Simulation summary

Formula	System	Method	Remark	O 1s binding energy (referenced to the vacuum level of the adsorbate-free surface, calibrated to one measured line) [eV]	O 1s CLS relative to the substrate component [eV]	Initial-state part of BE(O 1s) − BE(substrate O 1s) [eV]	O 1s XPS shift due to final-state effects, measured from the substrate's own peak [eV]
Al₂O₃(0001) (α phase, hydroxylated, terminal OH: 5.1 nm⁻², bridging OH: 5.1 nm⁻²)	surface O atom (bonded to 2 H and Al; donating an H bond to O; 0.3 Å below the adsorbate-free surface's top heavy atom) beside intact adsorbed pyridine, surface coverage 0.73 nm⁻²	r2SCAN ΔSCF on r2SCAN+rVV10 geometries	a bond of the surface opens	539.35	2.83	1.77	1.06
clean m-HfO₂(1̄11)	surface O atom (bonded to 2 Hf, and to Ti of the adsorbate; level with the adsorbate-free surface's top heavy atom) beside reacted TiI4 (split into I3Ti (on Hf and O) and I (on Hf)), surface coverage 0.76 nm⁻²	r2SCAN ΔSCF on r2SCAN+rVV10 geometries	its lab check passed, but had no case like this; other products may be lower	535.70	0.22	0.57	-0.35